DFT results

We ran PBE0-D3(BJ)//ωB97X-D3(BJ) on the gas-phase ion-pair formation e⁻ + MoO(NH2)2 → MoO(NH2)⁺ + NH2⁻ + e⁻ (remark: not checked against measurements; a ground state's spin is unsure) and found that its thermochemical threshold Eth(0 K) is 10.53 eV. When an O atom (bonded to 1 In and 2 Ga; 2.88 Å from the defect) at interstitial H (charge -1; as H on metal; nearest metals Ga at 1.9 Å, In at 1.9 Å, Ga at 3.2 Å, Ga at 3.2 Å and Ga at 3.4 Å) in amorphous InGaZnO4 is calculated with r2SCAN (remark: not checked against measurements; a learned potential made the glass; usually not the lowest form at this charge; includes a lasting rearrangement of the glass; without the cell's charged background, about 0.2 eV higher per unit of positive charge; with the core hole its sign may differ), the O 1s binding energy shift without final-state effects, relative to the O average in the defect-free film is 0.24 eV and the initial-state chemical shift of the O 1s XPS binding energy from the same atom's defect-free value is -0.07 eV. We ran r2SCAN on a W-on-Si substitution (W_Si) in titanium disilicide [Cmcm] (4c silicon site, first neighbor another silicon atom 2.51 Å away) and found that its relaxation volume V_rel calculated with a supercell of 216 lattice sites is 7.5 Å^3, its separation between the defect atom and its nearest Si neighbour is 2.54 Å, its W defect-atom offset from the site center, Δr is 0.30 Å and its Bader net charge of the tungsten atom forming the defect is -0.16 e. We ran rev-vdW-DF2 on the reaction CCHCH2CCCHCHC* → CCHCH2CC* + CHCHC* on Ru(0001) (remark: not checked against measurements) and found that its ΔE_rxn (species adsorbed separately) is 0.17 eV. We ran r²SCAN on r²SCAN+rVV10 geometries on a C atom (in a molecule with no bond to the surface; bonded to 2 H, N and C; one of 2 alike) of intact adsorbed trimethyl(pyrrolidino)silane on α-cristobalite SiO₂(101) slab with single (Q3) silanols at a coverage of 4.9 nm⁻² (adsorption density 0.61 nm⁻²) and found that its atoms-in-molecules (AIM) charge on C in the ground state is 0.29 e, its Q_Bader of C (final state, incl. core-hole charge) is -0.77 e and its extra electrons in the adsorbate's Bader volumes with the core hole relative to the ground state (overestimate of charge transfer) is 0.06. We ran ωB97M-V/SMD//B3LYP-D4 on the aqueous cleavage of the Si-O bond of SiH(OSiH3)2-OSiH3 (a cluster model of hydrogen silsesquioxane) by water (3 further explicit waters, in pure water, associative path) (remark: this method missed its lab check) and found that its electronic part (gas phase) of the Gibbs activation barrier at 25 °C is 24.1 kJ mol⁻¹, its ΔΔG‡_solv (continuum model, 25 °C) is -4.7 kJ mol⁻¹, its ZPE correction to the activation free energy at 25 °C is 12.5 kJ mol⁻¹, its thermal enthalpy correction to ΔG‡ (excluding ZPE) at 25 °C is -5.8 kJ mol⁻¹ and its entropic component of the activation free energy (−TΔS, 25 °C) is 59.9 kJ mol⁻¹. We ran harmonic transition-state theory on optB88-vdW//rev-vdW-DF2 on the reaction CH3CH2CH* → CH3CH2C* + H* on Si-terminated TaSi2(10-12) (remark: the same calculation in rev-vdW-DF2 missed its lab check on barriers) and found that its decadic logarithm of the forward rate coefficient in s⁻¹ at 200 °C is 9.1, its decadic logarithm of the forward rate coefficient in s⁻¹ at 300 °C is 9.9, its decadic logarithm of the forward rate coefficient in s⁻¹ at 400 °C is 10.4 and its 300 °C reverse rate constant per site at unit coverages, log10(k/s⁻¹) is 6.9. We ran PBEsol ΔSCF on r²SCAN+rVV10 geometries on a C atom (bonded to 2 H, O and C) of intact adsorbed EtOH on surface-hydroxylated m-HfO₂(-111) (2.3 OH_t and 2.3 OH_br per nm²) (adsorption density 0.76 nm⁻²) (remark: its lab check passed, but had no case like this) and found that its carbon 1s ionisation energy referred to the adsorbate-free surface's vacuum level after calibration against a single measured line is 291.45 eV. We ran LAK on r²SCAN geometries on a Ga atom (bonded to 4 O at 1.82 to 1.88 Å) in amorphous phase of In-Ga-Zn-O with 3:1:2 cation stoichiometry (defect-free, melt-quenched sample 4) (remark: such values missed their lab check; a learned potential made the glass) and found that its NQCC C_Q for Ga-71 is -13.4 MHz. We ran PBEsol on r²SCAN geometries on Co migration by the vacancy mechanism in NiAl [Pm-3m] (on Al's site, paired with a vacancy of Al) and found that its magnetic moment of Co at the transition state is 0.0 Bohr magnetons. When Ru on In's site in bixbyite In2O3 [Ia-3] (in its lowest form at each charge) is calculated with HSE06 (remark: the supercell may bias an open shell's anisotropy; not checked against measurements), the dE_f/dε for biaxial strain in the (001) plane, tension positive, q = 0 is 61 meV/%, the strain derivative of the defect formation energy for uniaxial stress along [110] (tensile strain positive), charge state 0, minimum over defect orientations is 17 meV/% and the strain derivative of the defect formation energy for uniaxial stress along [110] (tensile strain positive), charge state 0, maximum over defect orientations is 25 meV/%. When an adlayer of ScCp on Sc/Si-terminated ScSi(010) (axes c < a < b) (supercell area of 1.6 nm²) is calculated with rev-vdW-DF2 (remark: not checked against measurements; lies above a mixture of thinner and denser layers in rev-vdW-DF2), the average formation energy per adsorbed species at 1.3 per square nanometre, referred to solid scandium and the gases CH₄ and H₂ is 4.05 eV and the average formation energy per adsorbed species at 1.9 per square nanometre, referred to solid scandium and the gases CH₄ and H₂ is 3.94 eV.